Simulation summary

gas-phase ion-pair formation e⁻ + Ti(NHMe)4 → Ti(NHMe)3⁺ + NHMe⁻ + e⁻
functional: B2GP-PLYP-D3(BJ)//ωB97X-D3(BJ)
remark: not checked against measurements
thermochemical threshold energy at 0 K: 8.90 eV

GaAs in F-43m, in biaxial tension in (110), equal strains in the plane, free along its normal
functional: RPBE
remark: not checked against measurements
ideal biaxial strength (first peak of the true stress): 9.39 GPa
engineering biaxial strain at the peak stress: 16 %

Ga2O3 in the amorphous phase, O atom (of a hydroxyl; neighbours Ga at 1.87 Å (which has 4 O), Ga at 1.95 Å (5 O); H at 1.002 Å; 1.0 Å from the defect) at interstitial H (charge +1; as a hydroxyl; nearest metals Ga at 2.4 Å, Ga at 2.4 Å, Ga at 2.7 Å, Ga at 2.7 Å and Ga at 2.7 Å)
functional: r2SCAN
remark: not checked against measurements; a learned potential made the glass; without the cell's charged background, about 0.2 eV higher per unit of positive charge; with the core hole its sign may differ
initial-state O 1s binding-energy shift (relative to its element's mean in the defect-free film): 0.52 eV
initial-state O 1s binding-energy shift (relative to the same atom without the defect): 1.15 eV

loss of one Cl atom from adsorbed Si2Cl6 to the surface, forming SiCl2SiCl3* and Cl*, on Si-terminated Mo3Si(110)
functional: harmonic transition-state theory on r²SCAN+rVV10//rev-vdW-DF2
remark: the same calculation in rev-vdW-DF2 missed its lab check on barriers; DFT didn't follow the whole path
log10 of the forward rate constant in s⁻¹ (200 °C): 11.5
log10 of the forward rate constant in s⁻¹ (300 °C): 11.6
log10 of the forward rate constant in s⁻¹ (400 °C): 11.7
log10 of the backward rate constant in s⁻¹ (300 °C, per site at unit coverages): 0.9
log10 of the reaction probability per collision from the gas (300 °C): -0.3

free-standing monolayer 1H-MoS2 with a 21.8°, Mo-Mo-bonded 5-7 tilt boundary and one adsorbed Cr atom, adsorbed state, 120-atom supercell of the sheet
functional: r²SCAN+rVV10
remark: the cell has a second, opposite boundary
highest filled level relative to the vacuum (on the atom's side): -5.38 eV
lowest empty level relative to the vacuum (on the atom's side): -5.25 eV

SiO2(101) (α-cristobalite) with a surface hydroxyl density of 4.9 nm⁻² in the form of single silanols, etch step (*CH2)2(*O)SiF + H(g) → (*CH2)(*O)SiHF + *CH2• (H• breaking the Si-C back bond, from the Si side; CH2 in place of two of the site's O neighbours), in-plane supercell area: 1.63 nm2
functional: HSE06-D3(BJ)//r²SCAN+rVV10
remark: this method missed its lab check on barriers; semilocal DFT tends to lower or remove radicals' barriers
activation barrier (from the adsorbed state): 0.77 eV
transition-state energy (relative to the separated reactants): 0.74 eV
reverse barrier: 0.48 eV
overall barrier (largest rise from any state to a later one): 0.77 eV

the reaction Sc(Cp)* + H* → Sc* + CpH* on Al/Sc-terminated Al3Sc(111)
functional: rev-vdW-DF2
remark: the saddle is only one stage's, and another may be higher; DFT didn't follow the whole path
Sc-C distance in the transition state (breaking bond): 4.57 Å
C-H distance in the transition state (forming bond): 1.10 Å
magnitude of the transition state's imaginary frequency (rigid slab): 51 cm-1
net Bader charge on the adsorbate in the transition state: -0.42 e
zero-point correction to the forward barrier: 0.09 eV

W(110) with 3.5×10¹⁴ F/cm² on its terrace, etch step *WO2 + *F → WO2F(g) (the W is an adatom, and takes F from the terrace), in-plane supercell area: 1.13 nm2
functional: RPBE//r²SCAN+rVV10
remark: not checked against measurements; a higher saddle may lie on the way
activation barrier: 0.99 eV
reverse barrier (from the adsorbed products): 1.26 eV

SiH2(CH3)2 adsorbate on Mo(110)
functional: detailed balance with unit sticking on rev-vdW-DF2
remark: this method missed its lab check on binding energies; some starts fell apart, so it may be short-lived
log10 of the desorption rate constant in s⁻¹ (200 °C): -5.8
log10 of the desorption rate constant in s⁻¹ (300 °C): -1.9
log10 of the desorption rate constant in s⁻¹ (400 °C): 0.9

F-43m phase of InP with Be-for-In substitution at 6.25% of the In positions (doping level 1.2×10²¹ cm⁻³), neutral dopant repeated periodically, cell clamped at the dopant-free r2SCAN+rVV10 lattice, SO coupling ignored
functional: LAK on r²SCAN geometries
remark: the same calculation in HSE06 missed its lab check
rise of the absorption edge: 0.447 eV
optical effective mass of the holes: 0.595 m_e
unscreened plasma energy: 1.69 eV

HCl adsorbate on the clean (0001) surface of ruthenium, coverage 0.99 per nm², reacted: split into Cl (on Ru) and H (on Ru), 1 Cl-H bond opened
functional: r²SCAN+rVV10
remark: this method missed its lab check; other products may be lower
reactive adsorption energy from the gas (negative if exothermic): -2.61 eV

fluorinated α-Al2O3(0001), θ(F) = 15.3 nm⁻², reaction Al* + 3 F* + Sn(acac)2(g) → Al vacancy + AlF2(acac)(g) + SnF(acac)(g) at a top Al atom (originally bonded to 3 O and 3 F), in-plane supercell area: 1.37 nm2
functional: ωB97M-V//r²SCAN+rVV10
remark: r2SCAN+rVV10 missed its lab check on which materials etch
overall reaction energy per atom removed: 3.31 eV

gas-phase reaction Si(iPr)F3 → SiHF3 + propene
functional: ωB97M-V//PBE0-D3(BJ) in PySCF
remark: not checked against measurements
reaction enthalpy at 298 K: 131.0 kJ/mol

Hacac adsorbed on Ni/Si-terminated NiSi(111), Hacac: acetylacetone (enol)
functional: detailed balance with unit sticking on r²SCAN+rVV10//rev-vdW-DF2
remark: the same calculation in rev-vdW-DF2 missed its lab check on binding energies
log10 of the desorption rate constant in s⁻¹ (200 °C): -2.4
log10 of the desorption rate constant in s⁻¹ (300 °C): 1.4
log10 of the desorption rate constant in s⁻¹ (400 °C): 4.1

the reaction CH3CHCH* → CH3CCH* + H* on Ni-terminated δ-Ni2Si(100) (axes b < a < c)
functional: RPBE//rev-vdW-DF2
activation barrier from the adsorbed reactant: 1.20 eV

gas-phase dissociation PCl2(NHtBu)⁻ (in loosely held pieces) → PCl(NHtBu) + Cl⁻
functional: ωB97M-V//ωB97X-D3(BJ)
remark: not checked against measurements
dissociation energy at 0 K: 0.99 eV